Simulation summary

HSE06 run on Mn3Ge (space group P63/mmc), Ag substituting for Ge, 16.7% Ag finished: density of states N(E) averaged over approximately E_F ± 0.4 eV = 0.429 states/eV per atom, spin polarisation of the electronic states near the Fermi level = -45.89 %, total spin magnetic moment of the cell = 76.83 Bohr magnetons, highest spin moment of any atom = 4.368 Bohr magnetons
r2SCAN run on BaTaO3 (space group Pm-3m) finished: density of states N(E) averaged over approximately E_F ± 0.4 eV = 0.236 states/eV per atom, G_VRH = 99.78 GPa, Young's modulus (Voigt–Reuss–Hill average) = 255.9 GPa, single-crystal elastic constant C11 = 374.0 GPa, single-crystal elastic constant C12 = 107.0 GPa, single-crystal elastic constant C44 = 82.00 GPa
BEEF-vdW run on orthorhombic CSi2Ge (space group Pmn21, orthorhombic) finished: density of states N(E) averaged over approximately E_F ± 0.4 eV = 0.082 states/eV per atom, CSi3–CGe3 mixing energy (Pmmn endmembers as reference) = 20.77 meV/atom
MS1 run on orthorhombic nickel arsenic sulfide (space group Pca21, orthorhombic) finished: density of states N(E) averaged over approximately E_F ± 0.4 eV = 0.533 states/eV per atom
BEEF-vdW run on tetragonal Al2La3O7 (space group I4/mmm, tetragonal), In at the Al position, 1 in 8 finished: density of states N(E) averaged over approximately E_F ± 0.4 eV = 0.587 states/eV per atom
HSE06 run on monoclinic CuPd2Ca2Ge3 (space group Pm, monoclinic) finished: density of states N(E) averaged over approximately E_F ± 0.4 eV = 0.418 states/eV per atom
PBEsol run on RuCoCu2 (space group P4/mmm), Pd substituting for Ru, 1 in 9 finished: density of states N(E) averaged over approximately E_F ± 0.4 eV = 1.144 states/eV per atom, spin polarisation of the electronic states near the Fermi level = -34.46 %, highest spin moment of any atom = 1.745 Bohr magnetons
LDA (VWN) run on Fe6Co3PtNi2 (space group P4/mmm) finished: density of states N(E) averaged over approximately E_F ± 0.4 eV = 1.106 states/eV per atom, spin polarisation of the electronic states near the Fermi level = -44.30 %, highest spin moment of any atom = 2.636 Bohr magnetons
optB86b-vdW run on tetragonal Al4Ir5Ta (space group P4/mmm, tetragonal), Nb at the Ta position, 1 in 4 finished: density of states N(E) averaged over approximately E_F ± 0.4 eV = 0.213 states/eV per atom
r2SCAN+rVV10 run on La3ZnO (space group Imma), neutral O vacancy, 30-atom cell finished: density of states N(E) averaged over approximately E_F ± 0.4 eV = 0.758 states/eV per atom
r2SCAN run on Zr5Ga2Sb (space group Fmmm) finished: density of states N(E) averaged over approximately E_F ± 0.4 eV = 1.056 states/eV per atom
HSE06 run on NiAs-type titanium monoselenide (space group P63/mmc, hexagonal), Y at the Ti position, 1 in 18 finished: density of states N(E) averaged over approximately E_F ± 0.4 eV = 0.411 states/eV per atom
PBEsol run on Y6AlSb2 (space group P-62m), neutral Y vacancy (11-fold site), 27-atom cell finished: density of states N(E) averaged over approximately E_F ± 0.4 eV = 1.279 states/eV per atom
r2SCAN run on tetragonal Mo8V (space group I4/mmm, tetragonal), neutral Mo vacancy (next to 6 Mo and 2 V), 27-atom cell finished: density of states N(E) averaged over approximately E_F ± 0.4 eV = 0.703 states/eV per atom
r2SCAN run on 2Ha-tantalum diselenide, O at the Se position, 1 in 16 (remark: doubtful: the cells may differ in a second way, such as a distortion that only some of them made, so their differences needn't come from the stated change) finished: density of states N(E) averaged over approximately E_F ± 0.4 eV = 0.573 states/eV per atom
PBEsol run on Nb2Pd (space group P4/nmm), Li substituting for Pd, 1 in 8 finished: density of states N(E) averaged over approximately E_F ± 0.4 eV = 0.826 states/eV per atom
LDA run on tetragonal PdCo3 (space group I4/mmm, tetragonal), Cu at the Co position (site 2 of 2), 16.7% Cu finished: density of states N(E) averaged over approximately E_F ± 0.4 eV = 1.184 states/eV per atom, spin polarisation of the electronic states near the Fermi level = -66.98 %, total spin magnetic moment of the cell = 9.06 Bohr magnetons, highest spin moment of any atom = 1.737 Bohr magnetons
r2SCAN run on hexagonal SnZn4Sc3Si (space group P-6, hexagonal) finished: density of states N(E) averaged over approximately E_F ± 0.4 eV = 0.372 states/eV per atom, G_VRH = 63.69 GPa, Young's modulus (Voigt–Reuss–Hill average) = 155.5 GPa, Sc3Zn4Si2–Sc3Zn4Sn2 mixing energy (P-62m endmembers as reference) = 5.581 meV/atom, Poisson's ratio (Voigt–Reuss–Hill average) = 0.221, polycrystalline P-wave velocity = 5.596 km/s
HSE06 run on rhombohedral Hf5N4 (space group R-3m, rhombohedral), Ta at the Hf position (site 1 of 3), 1 in 20 (remark: doubtful: the average over energy may be far from the value at the Fermi level itself, and can even change the other way) finished: density of states N(E) averaged over approximately E_F ± 0.4 eV = 0.349 states/eV per atom
PBEsol run on HfNbTi2O8 (space group Immm), neutral Hf-on-Ti antisite, 36-atom cell finished: density of states N(E) averaged over approximately E_F ± 0.4 eV = 0.435 states/eV per atom, spin polarisation of the electronic states near the Fermi level = 27.25 %, total spin magnetic moment of the cell = 2.357 Bohr magnetons, highest spin moment of any atom = 0.270 Bohr magnetons
PBEsol run on orthorhombic Pd3Pt4 (space group Immm, orthorhombic), neutral Pt vacancy (next to 5 Pd and 7 Pt), 35-atom cell finished: density of states N(E) averaged over approximately E_F ± 0.4 eV = 1.555 states/eV per atom
OFR2 run on NbRu2Al (space group Fm-3m) finished: density of states N(E) averaged over approximately E_F ± 0.4 eV = 0.100 states/eV per atom
r2SCAN run on tetragonal Ni4Co5 (space group I4/mmm, tetragonal) finished: density of states N(E) averaged over approximately E_F ± 0.4 eV = 0.937 states/eV per atom, spin polarisation of the electronic states near the Fermi level = -71.83 %, highest spin moment of any atom = 1.968 Bohr magnetons
PBEsol run on tetragonal PtCu3La2Ge4 (space group P-4m2, tetragonal), neutral Ge-on-Cu antisite (4-fold site), 30-atom cell finished: density of states N(E) averaged over approximately E_F ± 0.4 eV = 0.366 states/eV per atom